DFT results

Q: What does DFT (PBEsol) give for monoclinic NaGaAs in C2/m?
A: The shear modulus (Hill average) is 15.63 GPa, the Young's modulus (Hill average) is 40.95 GPa, the Poisson's ratio (Hill average) is 0.309, the longitudinal speed of sound in a polycrystal is 3.749 km/s, the transverse speed of sound in a polycrystal is 1.969 km/s and the elastic Debye temperature is 230.5 K.

Task: estimate the PET-OMat-S (machine-learned potential) result for Sr4Au3Sn in Pmm2.
Answer: shear modulus (Hill average) 15.60 GPa, Young's modulus (Hill average) 40.46 GPa, Poisson's ratio (Hill average) 0.296, longitudinal speed of sound in a polycrystal 2.781 km/s, transverse speed of sound in a polycrystal 1.496 km/s and elastic Debye temperature 157.4 K

Q: What does DFT (r2SCAN) give for B1 strontium oxide?
A: The shear modulus (Hill average) is 59.96 GPa, the Young's modulus (Hill average) is 148.2 GPa, the elastic constant C11 is 185.1 GPa, the elastic constant C44 is 54.83 GPa and the transverse speed of sound in a polycrystal is 3.469 km/s.
Measurements on it find a shear modulus of 59 GPa (cubic, 293 K, polycrystal average from single-crystal data), a Young's modulus of 143 GPa (cubic, 293 K, polycrystal average from single-crystal data), a C11 of 170 GPa (298 K), a C44 of 59 GPa (rock salt, single crystal) and a transverse speed of sound of 3.435 km/s (rock salt, single crystal, 298 K, Hill average from single-crystal constants, ultrasonic pulse).

Task: estimate the PET-MAD-S 1.6 (machine-learned potential) result for orthorhombic Li2InBS4 in Ama2.
Answer: shear modulus (Hill average) 25.04 GPa, Young's modulus (Hill average) 64.07 GPa, highest zone-centre vibration of the computed cell 748.3 cm⁻¹, energy relative to the I-4 order 45.59 meV/atom, Poisson's ratio (Hill average) 0.280 and longitudinal speed of sound in a polycrystal 5.280 km/s

Q: What does PET-OMat-S (machine-learned potential) give for cubic In3S4 in P-43m?
A: The shear modulus (Hill average) is 3.83 GPa, the Young's modulus (Hill average) is 10.95 GPa, the energy relative to the Fd-3m structure is 34.87 meV/atom, the Poisson's ratio (Hill average) is 0.430, the longitudinal speed of sound in a polycrystal is 2.830 km/s and the transverse speed of sound in a polycrystal is 0.993 km/s.

Q: What does PET-MAD-S 1.6 (machine-learned potential) give for trigonal In3AlN2As2 in P3m1 (remark: doubtful: the cell is unstable against strain in DFT)?
A: The shear modulus (Hill average) is 22.39 GPa, the Young's modulus (Hill average) is 61.69 GPa, the elastic constant C11 is 98.87 GPa, the elastic constant C12 is 72.40 GPa, the elastic constant C13 is 65.56 GPa and the elastic constant C33 is 166.7 GPa.

Task: estimate the DFT (r2SCAN) result for Ba2MnMoO6 in Fm-3m (remark: doubtful).
Answer: shear modulus (Hill average) 67.98 GPa, Young's modulus (Hill average) 174.6 GPa, elastic constant C11 205.8 GPa, elastic constant C12 99.31 GPa, elastic constant C44 80.03 GPa and Poisson's ratio (Hill average) 0.284

Q: What does EAM (force field) give for tetragonal CoPt4Ni2Cu in P4mm?
A: The shear modulus (Hill average) is 58.37 GPa, the Young's modulus (Hill average) is 160.5 GPa, the elastic constant C11 is 306.6 GPa, the elastic constant C12 is 151.8 GPa, the elastic constant C13 is 194.2 GPa and the elastic constant C33 is 238.7 GPa.